rev-vdW-DF2 run on SiH2(NMe2)2 adsorbed on Ru(0001), with a quarter layer of O in hcp hollows (2×2), coverage 0.99 per nm², intact (remark: at best metastable, as a reacted form is lower in r2SCAN+rVV10; a bond of the surface opens) finished: shortest bond length between an Si atom of the adsorbate and an O atom of the surface = 1.66 Å
r2SCAN+rVV10 run on SiCl₄ adsorbate on non-crystalline Al₂O₃ with an areal density of 7.2 OH groups per nm², non-dissociative adsorption, θ = 0.90 nm⁻² (remark: one small patch, and a learned potential made the glass; the surface is metastable, as it has a lower form; a bond of the surface opens) finished: shortest bond length between an Si atom of the adsorbate and an O atom of the surface = 1.73 Å, shortest O-H···Cl hydrogen bond length, from surface H to acceptor Cl = 2.55 Å, maximum change in Si–Cl bond length upon adsorption = 0.224 Å